Task: estimate the r2SCAN+rVV10 result for the reaction CCTBA → Co2(CO)5(C6H10)* + CO* (CCTBA = dicobalt hexacarbonyl tert-butylacetylene) at a full inhibitor layer of aniline (bound by aniline → C6H6N* + ½ H2; 4.5 per nm²), less one molecule per cell, on clean TiN(100) surface (1.78 nm² cell).
Answer: reacting Co–C bond distance at the saddle point 2.70 angstrom, reacting Co–Ti bond distance at the saddle point 3.25 angstrom and reacting C–Ti bond distance at the saddle point 2.19 angstrom

Q: What does r2SCAN+rVV10 give for the reaction Co(CO)3(NO) → Co(CO)2(NO)* + CO* at a full inhibitor layer of aniline (bound by aniline → C6H6N* + ½ H2; 5.4 per nm²), less one molecule per cell, on clean (111) surface of copper (1.48 nm² cell)?
A: The reacting Co–C bond distance at the saddle point is 2.42 angstrom and the reacting C–Cu bond distance at the saddle point is 1.97 angstrom.